reaction Ni(tmeda)Cl* → NiCl* + tmeda* on Ni/Si-terminated NiSi(111), tmeda: tetramethylethylenediamine
functional: harmonic transition-state theory on optB88-vdW//rev-vdW-DF2
remark: the same calculation in rev-vdW-DF2 missed its lab check on barriers
lg(k_fwd/s⁻¹) at 200 °C: 9.3
lg(k_fwd/s⁻¹) at 300 °C: 10.1
lg(k_fwd/s⁻¹) at 400 °C: 10.7
log10 of the reverse reaction rate per site in s⁻¹ at unit coverages and 300 °C: 8.1

formation of MoO2(NH)Cl* and HCl* from MoO2(NH)Cl2* and H* on the (001) facet of β-Mo2N terminated by both molybdenum and nitrogen
functional: harmonic transition-state theory on r²SCAN+rVV10//rev-vdW-DF2
remark: the same calculation in rev-vdW-DF2 missed its lab check on barriers; only an estimate, as no saddle converged
log10(k_f/s⁻¹) at 200 °C, per site at unit coverages: -8.6
log10(k_f/s⁻¹) at 300 °C, per site at unit coverages: -4.7
log10(k_f/s⁻¹) at 400 °C, per site at unit coverages: -2.0

dissociation of adsorbed CH3Br into adsorbed CH3 and Br on the N/Ti-terminated TiN(100) surface
functional: harmonic transition-state theory on rev-vdW-DF2
remark: this method missed its lab check on barriers
lg(k_fwd/s⁻¹) at 200 °C: 10.3
lg(k_fwd/s⁻¹) at 300 °C: 10.9
lg(k_fwd/s⁻¹) at 400 °C: 11.3
log10 of the reverse reaction rate per site in s⁻¹ at unit coverages and 300 °C: -2.5
log₁₀ of the surface reaction probability per collision from the gas phase at 300 °C: -0.4

decomposition of surface-bound N2H4 to surface-bound NH2NH and H on Mo(110) with 12.5 coadsorbed NH per nm², 1.12 nm² cell
functional: harmonic transition-state theory on optB88-vdW//rev-vdW-DF2
remark: the same calculation in rev-vdW-DF2 missed its lab check on clean surfaces' barriers; the barrier may be too high, as the path starts above the reactants' lowest state
lg(k_fwd/s⁻¹) at 200 °C: 2.3
lg(k_fwd/s⁻¹) at 300 °C: 4.0
lg(k_fwd/s⁻¹) at 400 °C: 5.2
log10 of the reverse reaction rate per site in s⁻¹ at unit coverages and 300 °C: -0.6